Computed values

Within r2SCAN, Mg3IrAl3Si2 (magnesium iridium aluminum silicide) (space group P-62m) is found to have an average imaginary part of the interband relative permittivity (800–2500 nm) of 17.
Within r2SCAN, SrZn2Ga3 intermetallic (space group P6/mmm) is found to have a reflectance at a wavelength of 450 nm of 71 %, a reflectance at a wavelength of 550 nm of 61 %, a reflectance at a wavelength of 633 nm of 67 % and a reflectance at a wavelength of 650 nm of 67 %.
Within r2SCAN, Ti6Pt5Ga intermetallic (space group C2/m) is found to have a mean Bader charge on titanium atoms of 1.35 e, a mean Bader charge on platinum atoms of -1.53 e and a mean Bader charge on gallium atoms of -0.44 e.
ThGa2 intermetallic (space group I41/amd) was studied in r2SCAN, where its reflectance at a wavelength of 450 nm equals 52 %, its reflectance at a wavelength of 550 nm equals 55 %, its reflectance at a wavelength of 633 nm equals 54 % and its reflectance at a wavelength of 650 nm equals 55 %.
Within r2SCAN, Hf4ZnC2 (hafnium zinc carbide) (space group Cmcm) is found to have a ħω_p of 3.36 eV, a root-mean-square Fermi velocity of 4.22 ×10⁵ m/s, a bulk resistivity × electron mean free path of 19.3 ×10⁻¹⁶ Ω m², a lowest plasma frequency ω_p of 2.28 eV, an ω_p,max of 4.62 eV and a resistivity–mean free path product along the best axis of 10.7 ×10⁻¹⁶ Ω m².
Sc2Cs2Sb2O7 (space group P-3m1) was studied in HSE06, where its calculated band-gap energy equals 4.66 eV.
Cs3Y2NpTe6 (cesium yttrium neptunium telluride) (space group C2/m) was studied in r2SCAN+rVV10, where its atomic volume equals 39.6 Å3/atom.
Within r2SCAN, Ti2AgSn (space group P4/mmm) is found to have a mean atoms-in-molecules (AIM) basin volume for Ti of 12.9 Å3, a mean atoms-in-molecules (AIM) basin volume for Ag of 22.1 Å3 and a mean atoms-in-molecules (AIM) basin volume for Sn of 24.9 Å3.
Within r2SCAN, Y2Ba3O5Br2 (space group I4/mmm) is found to have a conduction-band density-of-states effective mass of 0.65 m₀, a N_c at 300 K of 1.3e+19 cm^-3, an energy offset of the second conduction band from the first of 0.24 eV, an effective hole mass of 1.7 m₀, a density of states effective mass of holes of 4.1 m₀ and an effective density of states in the valence band at 300 K of 2.1e+20 cm^-3.
Within r2SCAN+rVV10, C34H22N6O14Zn4 (space group P-1) is found to have a mean Bader charge on zinc atoms of 1.39 e, a mean Bader charge on carbon atoms of 0.43 e, a mean Bader charge on oxygen atoms of -1.27 e, a mean Bader charge on nitrogen atoms of -1.00 e and a mean Bader charge on hydrogen atoms of 0.16 e.
Within r2SCAN, Li3AgS2 (lithium silver sulfide) (space group Ibam) is found to have a principal EFG component V_zz at the Ag site of -22.2 ×10²¹ V/m², an EFG asymmetry parameter η at the Ag site of 0.25, a principal EFG component V_zz at the S site of 6.00 ×10²¹ V/m², an EFG asymmetry parameter η at the S site of 0.15, a S quadrupolar coupling constant C_Q (absolute value) of 10.1 MHz and a highest NQR transition frequency for S of 5.06 MHz.
Au4GaSn5 intermetallic (space group Immm) was studied in r2SCAN, where its atomic volume equals 24.7 Å3/atom.
Bi2AgS3F (space group P21/m) was studied in HSE06, where its calculated smallest direct band-gap energy E_g,dir equals 2.01 eV, its calculated band-gap energy (incl. SOC) equals 1.26 eV and its calculated direct gap E_g,dir with spin-orbit coupling included equals 1.42 eV.
V4Zr2Ge3C3 (space group C2/c) was studied in r2SCAN, where its ħω_p equals 2.76 eV, its root-mean-square Fermi velocity equals 2.51 ×10⁵ m/s, its bulk resistivity × electron mean free path equals 17.9 ×10⁻¹⁶ Ω m², its lowest plasma frequency ω_p equals 1.73 eV, its ω_p,max equals 3.28 eV and its resistivity–mean free path product along the best axis equals 13.3 ×10⁻¹⁶ Ω m².
Mn2RhSi (manganese rhodium silicide) (space group F-43m) was studied in r2SCAN, where its ħω_p equals 3.15 eV, its root-mean-square Fermi velocity equals 2.55 ×10⁵ m/s and its bulk resistivity × electron mean free path equals 13.6 ×10⁻¹⁶ Ω m².
BaIrAgGa2 intermetallic (space group P4/mmm) was studied in r2SCAN, where its total DOS at the Fermi energy calculated with SOC equals 0.26 per eV per atom.